DFT results

Task: estimate the r2SCAN result for FePtO₄ (Imm2, orthorhombic).
Answer: electronic density of states near the Fermi level (within about 0.4 eV) 0.210 states/eV per atom and largest atomic spin magnetic moment 1.543 μB

Q: What does PBEsol give for Sr₂HfZrP₄ (P2/m, monoclinic) (ordered P2/m structure with 46% unlike-atom pairs)?
A: The electronic density of states near the Fermi level (within about 0.4 eV) is 0.175 states/eV per atom.

Q: What does r²SCAN+rVV10 give for CrAu₂ (I4/mmm, tetragonal) (+2.4% [001] uniaxial strain, lateral dimensions fixed)?
A: The electronic density of states near the Fermi level (within about 0.4 eV) is 0.502 states/eV per atom, the largest atomic spin magnetic moment is 3.802 μB, the orbital contribution to the magnetic moment of the most magnetic element is -0.040 μB, the strain energy is 6.656 meV per atom and the applied uniaxial stress (σ > 0 for tension) is 5.171 GPa.

Q: What does HSE06 give for Ti4Ru2NiAl9 (P4mm) (+2% uniaxial strain along [001])?
A: The electronic density of states near the Fermi level (within about 0.4 eV) is 0.489 states/eV per atom, the strain energy is 2.355 meV per atom and the applied uniaxial stress (σ > 0 for tension) is 2.537 GPa.

Task: estimate the r2SCAN result for BaMn₄InO₇ (F4̄3m, cubic).
Answer: electronic density of states near the Fermi level (within about 0.4 eV) 0.248 states/eV per atom, spin polarisation near the Fermi level 99.46 % and largest atomic spin magnetic moment 4.237 μB

Task: estimate the PBEsol result for TiNiSi-type MnCoSi (-2% uniaxial deformation along [010]).
Answer: electronic density of states near the Fermi level (within about 0.4 eV) 0.753 states/eV per atom, spin polarisation near the Fermi level -16.80 %, largest atomic spin magnetic moment 2.695 μB, strain energy 2.866 meV per atom and applied uniaxial stress (σ > 0 for tension) -3.636 GPa
Experiment gives unstrained MnCoSi (TiNiSi type, Pnma) an ordered moment of 2.6 μB (for Mn).

Task: estimate the HSE06 result for Nb3Si5C8 (P3m1) (at 6 GPa).
Answer: electronic density of states near the Fermi level (within about 0.4 eV) 0.250 states/eV per atom

Q: What does HSE06 give for ordered CrSb₀.₂₅P₁.₇₅ (P1, triclinic)?
A: The electronic density of states near the Fermi level (within about 0.4 eV) is 0.199 states/eV per atom.